DFT-PBE gives CsCl-type TiRu (-1.6% biaxial strain parallel to (110)) a density of states N(E) averaged over approximately EF ± 0.2 eV of 0.273 states/eV per atom, an average Fermi velocity of 6.484 10⁵ m/s, an energy relative to the unstrained structure of 9.254 meV per atom and an average in-plane stress (σxx + σyy)/2 (tensile > 0) of -6.494 GPa. DFT-PBE predicts that ZrW2N3 (P-3m1, #164) has a density of states N(E) averaged over approximately EF ± 0.2 eV of 0.438 states/eV per atom. optB88-vdW gives Mg4VN4 (P-43m, #215) (+2.4% biaxial strain parallel to (110)) a density of states N(E) averaged over approximately EF ± 0.2 eV of 0.327 states/eV per atom, a spin polarization near the Fermi level of 99.98 % and a largest single-site spin moment (m_max) of 1.026 Bohr magnetons. DFT-r2SCAN gives NiAl7 (C2/m, #12) (-2.25% biaxial strain parallel to (001)) (remark: doubtful: the k-mesh, or the interpolation on it, may be too coarse) a density of states N(E) averaged over approximately EF ± 0.2 eV of 0.370 states/eV per atom.